At the rev-vdW-DF2 level, the band of the O-H stretch of hydrogen-bonded OH bonded to Hf and Si (one mode per cell) at the reacting site after the step O-HfCl3* + H2 → O-HfHCl2* + HCl (earlier: HfCl4 binds at O-H and loses Cl as HCl) on OH-terminated α-cristobalite SiO2(101) with 4.9 single Si-OH groups per nm² (1.6 nm² per periodic cell) (remark: not checked against measurements; the product may have lower forms) shows an infrared intensity (per cell, field normal to the surface) of 1.0 km/mol.